{"compound": "TiV2Si2C5", "space_group": "P3m1", "method": "RPA@r2SCAN", "formation enthalpy [eV/atom]": -0.02}
{"compound": "GaInNAs", "space_group": "Pmn21", "method": "LAK", "remark": "doubtful: it includes the strain energy of another functional's geometry", "formation enthalpy [eV/atom]": -0.29}
{"compound": "B2 C1 Ir2 Y1", "space_group": "I4/mmm, #139", "method": "DFT-HSE06", "remark": "doubtful: it includes the strain energy of another functional's geometry", "formation enthalpy [eV/atom]": -0.65}
{"compound": "ordered IrSi1.5Ge0.5", "space_group": "Pm, #6", "method": "PET-OMat-S (machine-learned potential)", "formation enthalpy [eV/atom]": -0.37}
{"compound": "Hg2 S1 Se2 Zn1", "space_group": "Cmc21, #36", "method": "DFT-r2SCAN", "formation enthalpy [eV/atom]": -0.46}
{"compound": "Cd1 Se4 Si1 Tl2", "space_group": "I-42m, #121", "method": "SOGGA11", "remark": "doubtful: it relaxed to a cell whose proportions differ from the given one's by over 8%", "formation enthalpy [eV/atom]": -0.43}
{"compound": "Cu2 Ga2 S1 Se1 Te2", "space_group": "C2, #5", "method": "DFT-PBEsol", "formation enthalpy [eV/atom]": -0.35}
{"compound": "ordered Hf1.5Zr0.5Pd", "space_group": "P4mm, #99", "method": "mBEEF", "formation enthalpy [eV/atom]": -0.57}
{"compound": "Mg1 N2 Ti1", "space_group": "Pmmn, #59", "method": "DFT-r2SCAN", "formation enthalpy [eV/atom]": -1.27}
{"compound": "Cd1 Cu1 Se7 Zn5", "space_group": "R3m, #160", "method": "DFT-HSE06", "remark": "doubtful: it includes the strain energy of another functional's geometry", "formation enthalpy [eV/atom]": -0.72}
{"compound": "ordered MgS0.6Te0.4", "space_group": "I-4m2, #119", "method": "DFT (LDA)", "formation enthalpy [eV/atom]": -1.15}
{"compound": "Cd2 Hg1 S1 Se2", "space_group": "P3m1, #156", "method": "RPA@r2SCAN", "formation enthalpy [eV/atom]": -0.59}